Simulation summary

| Crystal | Space group | Case | Theory | Remark | Result |
|---|---|---|---|---|---|
| PdNi2Al | P4/mmm, tetragonal | - | DFT (LDA) | - | density of states within about 0.2 eV of the Fermi level 1.054 states/eV per atom; mean Fermi velocity 2.380 10⁵ m/s; spin polarisation near the Fermi level -21.72 %; largest spin moment on one atom 0.215 μB |
| TiHfMoC3 | Imm2, orthorhombic | - | DFT-PBEsol | - | density of states within about 0.2 eV of the Fermi level 0.325 states/eV per atom; shear modulus (Hill average) 204.6 GPa; Young's modulus (Hill average) 497.4 GPa; Drude plasma energy (mean over directions) 5.066 eV; resistivity times mean free path, ρλ (mean over directions) 11.27 10⁻¹⁶ Ω m²; Poisson's ratio (Hill average) 0.215 |
| Zr2Ni2Sn | Cmmm, orthorhombic | +1.5% biaxial strain parallel to (010) | DFT-HSE06 | - | density of states within about 0.2 eV of the Fermi level 0.469 states/eV per atom; energy relative to the unstrained cell 6.035 meV/atom; mean in-plane stress, positive in tension 3.501 GPa |
| Ta2TiVSi4 | Pmm2, orthorhombic | - | HISS | doubtful: it relaxed to a cell whose proportions differ from the given one's by over 8% | density of states within about 0.2 eV of the Fermi level 0.293 states/eV per atom |
| WOBr2I2 | C2/m, monoclinic | - | DFT (LDA) | - | density of states within about 0.2 eV of the Fermi level 0.148 states/eV per atom |
| ScHf5 | P-62m, hexagonal | - | DFT-r2SCAN | - | density of states within about 0.2 eV of the Fermi level 0.630 states/eV per atom |
| WSn2SSe5 | P3m1, trigonal | - | rVV10 | - | density of states within about 0.2 eV of the Fermi level 0.244 states/eV per atom; shear modulus (Hill average) 20.47 GPa; Young's modulus (Hill average) 52.15 GPa; elastic constant C11 107.0 GPa; elastic constant C12 32.82 GPa; elastic constant C13 17.30 GPa |
| TiAlC | P4/nmm, tetragonal | - | DFT-r2SCAN | - | density of states within about 0.2 eV of the Fermi level 0.455 states/eV per atom; Drude plasma energy (mean over directions) 5.718 eV; Drude plasma energy (in the basal plane) 5.672 eV; Drude plasma energy (along c) 5.810 eV; resistivity times mean free path, ρλ (mean over directions) 9.028 10⁻¹⁶ Ω m²; resistivity times mean free path, ρλ (in the basal plane) 9.383 10⁻¹⁶ Ω m² |
| Mo5RuPtAl | Pmm2, orthorhombic | - | rev-vdW-DF2 | - | density of states within about 0.2 eV of the Fermi level 0.626 states/eV per atom |
| LaTiPt2Ge2 | P-3m1 | on the lattice of LaScPt2Ge2 | DFT (LDA) | - | density of states within about 0.2 eV of the Fermi level 0.676 states/eV per atom |
| A15 Nb3Si | Pm-3n, cubic | +1% biaxial strain parallel to (001) | DFT-r2SCAN | - | density of states within about 0.2 eV of the Fermi level 1.273 states/eV per atom; energy relative to the unstrained cell 3.028 meV/atom; mean in-plane stress, positive in tension 3.082 GPa |
| Pd2CuSn4 | R-3m, rhombohedral | P = 1 GPa | DFT-r2SCAN | - | density of states within about 0.2 eV of the Fermi level 0.346 states/eV per atom |
| RbTaF3 | Pm-3m, cubic | - | rMGGAC | - | density of states within about 0.2 eV of the Fermi level 1.122 states/eV per atom |
| TiRh4Pt | F-43m, cubic | - | DFT (LDA) | - | density of states within about 0.2 eV of the Fermi level 1.564 states/eV per atom |
| YRuSi | P4/nmm, tetragonal | - | DFT-HSE06 | - | density of states within about 0.2 eV of the Fermi level 0.480 states/eV per atom; shear modulus (Hill average) 68.83 GPa; Young's modulus (Hill average) 170.9 GPa; elastic constant C11 241.7 GPa; elastic constant C12 81.49 GPa; elastic constant C13 62.79 GPa |
| CaZr2Ag2 | I4/mmm | on the lattice of CaZr2Pt2 | DFT-PBEsol | - | density of states within about 0.2 eV of the Fermi level 1.376 states/eV per atom; Drude plasma energy (mean over directions) 3.755 eV; Drude plasma energy (in the basal plane) 3.679 eV; Drude plasma energy (along c) 3.903 eV; resistivity times mean free path, ρλ (mean over directions) 10.79 10⁻¹⁶ Ω m²; resistivity times mean free path, ρλ (in the basal plane) 11.37 10⁻¹⁶ Ω m² |
| BaIn2 | Imma, orthorhombic | - | DFT-HSE06 | - | density of states within about 0.2 eV of the Fermi level 0.154 states/eV per atom |
| ScZrAg4Ga2 | P-6m2, hexagonal | fixed ScZrPd4Ga2 cell | DFT (LDA) | - | density of states within about 0.2 eV of the Fermi level 0.461 states/eV per atom |
| Co3Al2Ge2 | Immm, orthorhombic | fixed Co3Ga2Ge2 cell | DFT-HSE06 | - | density of states within about 0.2 eV of the Fermi level 0.274 states/eV per atom |
| W2Si | P-3m1, trigonal | - | r2SCAN+rVV10 | - | density of states within about 0.2 eV of the Fermi level 0.588 states/eV per atom; mean Fermi velocity 6.546 10⁵ m/s |
| ZrWCoSi2 | I-4m2 | +1.5% biaxial strain in the (110) plane | DFT-HSE06 | - | density of states within about 0.2 eV of the Fermi level 0.307 states/eV per atom; spin polarisation near the Fermi level -5.44 %; largest spin moment on one atom 2.080 μB |
| TiAu4 | I4/m | - | DFT (LDA) | - | density of states within about 0.2 eV of the Fermi level 0.703 states/eV per atom |
| Cu2HgPbS4 | I-42m, tetragonal | P = 1 GPa | v2-sregTM | - | density of states within about 0.2 eV of the Fermi level 0.248 states/eV per atom |
| AgCu2SiS4 | I-42m, tetragonal | - | DFT-PBEsol | - | density of states within about 0.2 eV of the Fermi level 0.713 states/eV per atom; shear modulus (Hill average) 24.38 GPa; Young's modulus (Hill average) 66.90 GPa; elastic constant C11 108.4 GPa; elastic constant C12 85.75 GPa; elastic constant C13 74.38 GPa |